triclinic C₁₂H₁₃F₃N₂O₅ [No. 1]
functional: r2SCAN+rVV10
elastic modulus c45: 7.6 GPa
elastic modulus c46: -2.6 GPa
elastic modulus c56: -1.4 GPa

monoclinic Ba₂Ag₂CuZnF₁₄ [No. 15]
functional: DFT (r2SCAN)
elastic modulus c46: -2.9 GPa